Calculations on one impact of a neutral 25 eV Ar atom on Si(110), with one H on each top Si atom (incident along the normal, aimed at a point 0.1 Å from the highest Si atom, on a line that passes 0.91 Å from H 1.2 Å above the top and 0.10 Å from Si at the top, slab at 0 K, at the moment of the greatest force on the projectile) with RPBE on r²SCAN geometries (remark: not checked against measurements; one trajectory, not a mean) yield a potential energy relative to the slab at rest and the projectile at infinity of 13.08 eV.
Calculations on one impact of a neutral 35 eV Ar atom on amorphous SiO2 with Si-CH3 at a density of 4.1 nm⁻² (normally incident, offset 0.1 Å from the centre of the widest interatomic gap at the top, straight-line path 1.83 Å from one O 1.7 Å below the top and 1.53 Å from a second O 2.5 Å below the top, Ts = 0 K, at maximum projectile force) with PBEsol on r²SCAN geometries (remark: not checked against measurements; one trajectory, not a mean; a learned potential made the glass) yield a potential energy relative to the slab at rest and the projectile at infinity of 14.81 eV.
Calculations on one impact of a neutral 25 eV He atom on clean Mo(110) surface (incident perpendicular to a 0 K slab, targeted 0.1 Å from the uppermost Mo atom, undeflected path passing 0.10 Å from a top Mo atom and 1.47 Å from one 2.1 Å below the top, at the instant of peak force on the projectile) with RPBE on r²SCAN geometries (remark: not checked against measurements; one trajectory, not a mean) yield a potential energy relative to the slab at rest and the projectile at infinity of 24.10 eV.
Calculations on one impact of a neutral 50 eV Ar atom on β-phase Si3N4(0001) with NH2 at 6.0 and NH at 6.0 per nm², following replacement of 6.0 NH2 per nm² with Cl (normal-incidence trajectory, lateral offset 0.08 Å from H (0.7 Å above top) and 0.49 Å from N (0.1 Å below top), T = 0 K, evaluated when the force on the projectile is greatest) with r²SCAN+rVV10 on r²SCAN geometries (remark: not checked against measurements; one trajectory, not a mean) yield a potential energy relative to the slab at rest and the projectile at infinity of 18.11 eV.